Calculated properties

At the r2SCAN level, GaInZn<sub>3</sub>O<sub>6</sub> (R3m) shows an average Zn vibrational frequency ω<sub>av</sub> of 185 1/cm, an average In vibrational frequency ω<sub>av</sub> of 175 1/cm, an average Ga vibrational frequency ω<sub>av</sub> of 248 1/cm and an average O vibrational frequency ω<sub>av</sub> of 452 1/cm.

At the r2SCAN+rVV10 level, scandium sesquitelluride (R-3) shows an average Sc vibrational frequency ω<sub>av</sub> of 186 1/cm and an average Te vibrational frequency ω<sub>av</sub> of 102 1/cm.

According to r2SCAN+rVV10, rock-salt TlBr (Fm-3m) has an average Tl vibrational frequency ω<sub>av</sub> of 41 1/cm and an average Br vibrational frequency ω<sub>av</sub> of 70 1/cm.

At the r2SCAN level, CuZnRhF6 (P42nm) shows an average Cu vibrational frequency ω<sub>av</sub> of 151 1/cm, an average Zn vibrational frequency ω<sub>av</sub> of 177 1/cm, an average Rh vibrational frequency ω<sub>av</sub> of 237 1/cm and an average F vibrational frequency ω<sub>av</sub> of 284 1/cm.

According to r2SCAN+rVV10, ZrBa<sub>4</sub>Se<sub>6</sub> (R-3c) has an average Ba vibrational frequency ω<sub>av</sub> of 85 1/cm, an average Zr vibrational frequency ω<sub>av</sub> of 150 1/cm and an average Se vibrational frequency ω<sub>av</sub> of 125 1/cm.

At the r2SCAN+U level, rubidium vanadyl phosphate (P2<sub>1</sub>2<sub>1</sub>2<sub>1</sub>) shows an average Rb vibrational frequency ω<sub>av</sub> of 84 1/cm, an average V vibrational frequency ω<sub>av</sub> of 356 1/cm, an average P vibrational frequency ω<sub>av</sub> of 637 1/cm and an average O vibrational frequency ω<sub>av</sub> of 488 1/cm.

According to r2SCAN, TaAlCa<sub>2</sub>O<sub>6</sub> (P2<sub>1</sub>/c) has an average Ca vibrational frequency ω<sub>av</sub> of 210 1/cm, an average Al vibrational frequency ω<sub>av</sub> of 407 1/cm, an average Ta vibrational frequency ω<sub>av</sub> of 190 1/cm and an average O vibrational frequency ω<sub>av</sub> of 452 1/cm.

According to r2SCAN, filled skutterudite Os<sub>4</sub>ThAs<sub>12</sub> has an average Th vibrational frequency ω<sub>av</sub> of 57 1/cm, an average Os vibrational frequency ω<sub>av</sub> of 161 1/cm and an average As vibrational frequency ω<sub>av</sub> of 205 1/cm.

According to r2SCAN+rVV10, Hg2CdTe3 (Cc) has an average Hg vibrational frequency ω<sub>av</sub> of 58 1/cm, an average Cd vibrational frequency ω<sub>av</sub> of 94 1/cm and an average Te vibrational frequency ω<sub>av</sub> of 109 1/cm.

At the r2SCAN level, CGSe (P3m1) shows an average Cu vibrational frequency ω<sub>av</sub> of 124 1/cm, an average Ga vibrational frequency ω<sub>av</sub> of 158 1/cm and an average Se vibrational frequency ω<sub>av</sub> of 153 1/cm.

According to r2SCAN+rVV10, rock-salt MnTe (Fm-3m) has an average Mn vibrational frequency ω<sub>av</sub> of 116 1/cm and an average Te vibrational frequency ω<sub>av</sub> of 94 1/cm.

At the r2SCAN level, AlCa<sub>2</sub>GeP (P2<sub>1</sub>/m) shows a ⟨ω<sub>ph</sub>⟩ of 194 1/cm, a Debye temperature from the first moment of the phonon density of states of 371 K, a largest gap in the vibrational density of states (VDOS) of 0 1/cm, a zero-point vibrational energy of 36.0 meV/atom and a specific isochoric heat capacity c<sub>v</sub> at T = 298 K of 0.544 J/(g K).